Calculations on a neutral S atom on Si's site in bare Si(001)-2×1 surface (2.36 nm² slab cell) with rev-vdW-DF2//r2SCAN+rVV10 (remark: r2SCAN+rVV10 missed its lab check; includes a rearrangement of the surface; its electronic state is in doubt; the reference's carrier lies at the surface, so it depends on that one's depth) yield an E_seg, 9th → 3rd layer, between dimer rows (negative if favorable) of -0.19 eV. With RPBE//r2SCAN+rVV10, we obtain for a neutral N atom on Si's site in 2×1-reconstructed clean Si(001) surface at +3.0% biaxial in-plane strain (2.51 nm² slab cell) (remark: r2SCAN+rVV10 missed its lab check; a bare dimer is flat rather than buckled in some state; includes a rearrangement of the surface; its electronic state is in doubt; on this stretched face a flat dimer may be lower) an E_seg, 9th → 3rd layer, between dimer rows (negative if favorable) of -0.10 eV.